{"formula": "V2NbN3", "sg": "P-3m1", "xc": "PBEsol", "calculated density [g cm⁻³]": 7.157, "average nearest-neighbor distance ⟨d_NN⟩ [Å]": 2.073, "a-axis lattice constant [Å]": 2.953, "lattice constant c [Å]": 7.274, "average distance from the V site to its 6 nearest neighbors [Å]": 2.053}
{"formula": "GeHf2Si3", "sg": "C2", "xc": "PBEsol", "calculated density [g cm⁻³]": 8.833, "average nearest-neighbor distance ⟨d_NN⟩ [Å]": 2.639, "a-axis lattice constant [Å]": 5.050, "b-axis lattice constant [Å]": 8.596, "lattice constant c [Å]": 5.115, "cell angle beta (conventional cell) [degrees]": 119.5}
{"formula": "Al2Pd2Sm", "sg": "I4/mmm", "xc": "PBE", "calculated density [g cm⁻³]": 6.988, "average nearest-neighbor distance ⟨d_NN⟩ [Å]": 2.683, "a-axis lattice constant [Å]": 4.353, "lattice constant c [Å]": 10.46, "average distance from the Al site to its 5 nearest neighbors [Å]": 2.554}
{"formula": "InGaTe2", "sg": "Pm", "xc": "PBE+D3(BJ)", "calculated density [g cm⁻³]": 5.638, "average nearest-neighbor distance ⟨d_NN⟩ [Å]": 2.652, "a-axis lattice constant [Å]": 7.281, "b-axis lattice constant [Å]": 4.189, "lattice constant c [Å]": 8.829, "cell angle beta (conventional cell) [degrees]": 105.9}
{"formula": "Al2NTe", "sg": "R-3m", "xc": "PBE", "calculated density [g cm⁻³]": 5.096, "average nearest-neighbor distance ⟨d_NN⟩ [Å]": 2.410, "a-axis lattice constant [Å]": 3.480, "lattice constant c [Å]": 18.23, "average distance from the Al site to its 3 nearest neighbors [Å]": 2.274}
{"formula": "CdCl4Mg", "sg": "C2/m", "xc": "PBE+D3(BJ)", "calculated density [g cm⁻³]": 3.248, "average nearest-neighbor distance ⟨d_NN⟩ [Å]": 2.542, "a-axis lattice constant [Å]": 11.93, "b-axis lattice constant [Å]": 3.730, "lattice constant c [Å]": 6.510, "cell angle beta (conventional cell) [degrees]": 100.5}
{"formula": "PdNiGeSi", "sg": "Pm", "xc": "LDA", "calculated density [g cm⁻³]": 8.193, "average nearest-neighbor distance ⟨d_NN⟩ [Å]": 2.334, "a-axis lattice constant [Å]": 5.415, "b-axis lattice constant [Å]": 3.393, "lattice constant c [Å]": 5.865, "cell angle beta (conventional cell) [degrees]": 90.44}
{"formula": "AgAuCu4Sn4", "sg": "Pm", "xc": "LDA", "calculated density [g cm⁻³]": 9.751, "average nearest-neighbor distance ⟨d_NN⟩ [Å]": 2.594, "a-axis lattice constant [Å]": 5.303, "b-axis lattice constant [Å]": 4.426, "lattice constant c [Å]": 7.502, "cell angle beta (conventional cell) [degrees]": 90.81}
{"formula": "As3NS12Zr2", "sg": "Pm", "xc": "r²SCAN", "calculated density [g cm⁻³]": 2.938, "average nearest-neighbor distance ⟨d_NN⟩ [Å]": 2.104, "a-axis lattice constant [Å]": 6.638, "b-axis lattice constant [Å]": 9.561, "lattice constant c [Å]": 7.220, "cell angle beta (conventional cell) [degrees]": 96.14}
{"formula": "C5GePb6", "sg": "P3m1", "xc": "rev-vdW-DF2", "calculated density [g cm⁻³]": 9.082, "average nearest-neighbor distance ⟨d_NN⟩ [Å]": 2.346, "a-axis lattice constant [Å]": 3.844, "lattice constant c [Å]": 19.66, "mean radius of the first coordination shell around the lead site [Å]": 2.334}
{"formula": "As2Ga3P", "sg": "P3m1", "xc": "PBE", "calculated density [g cm⁻³]": 4.748, "average nearest-neighbor distance ⟨d_NN⟩ [Å]": 2.433, "a-axis lattice constant [Å]": 4.006, "lattice constant c [Å]": 9.812, "average distance from the Ga site to its 4 nearest neighbors [Å]": 2.454}
{"formula": "Lu3N4Zr", "sg": "Pm-3m", "xc": "r²SCAN", "calculated density [g cm⁻³]": 10.87, "average nearest-neighbor distance ⟨d_NN⟩ [Å]": 2.341, "a-axis lattice constant [Å]": 4.683, "average distance from the N site to its 6 nearest neighbors [Å]": 2.341}
{"formula": "Zn2TeS", "sg": "P4/mmm", "xc": "PBEsol", "calculated density [g cm⁻³]": 6.178, "average nearest-neighbor distance ⟨d_NN⟩ [Å]": 2.692, "a-axis lattice constant [Å]": 3.808, "lattice constant c [Å]": 5.384, "average distance from the Zn site to its 6 nearest neighbors [Å]": 2.692}
{"formula": "V4MoCAs4", "sg": "P3m1", "xc": "PBEsol", "calculated density [g cm⁻³]": 7.455, "average nearest-neighbor distance ⟨d_NN⟩ [Å]": 2.389, "a-axis lattice constant [Å]": 3.105, "lattice constant c [Å]": 16.31, "mean radius of the first coordination shell around the vanadium site [Å]": 2.445}
{"formula": "LaAgOS (lanthanum silver oxysulfide)", "sg": "P3m1", "xc": "PBE", "calculated density [g cm⁻³]": 5.474, "average nearest-neighbor distance ⟨d_NN⟩ [Å]": 2.423, "a-axis lattice constant [Å]": 4.196, "lattice constant c [Å]": 5.865, "average distance from the S site to its 3 nearest neighbors [Å]": 2.423, "experimental value": "LaAgOS (P4/nmm): density = 6.3 g/cm³ (directly measured, not from X-ray cell, measured density)"}
{"formula": "cubic barium zirconium oxide", "sg": "Pm-3m", "xc": "PBE", "calculated density [g cm⁻³]": 6.092, "average nearest-neighbor distance ⟨d_NN⟩ [Å]": 2.287, "a-axis lattice constant [Å]": 4.224, "average distance from the Zr site to its 6 nearest neighbors [Å]": 2.112, "experimental value": "density = 6.26 g/cm³ (cubic, theoretical density), a = 4.17 Å (perovskite)"}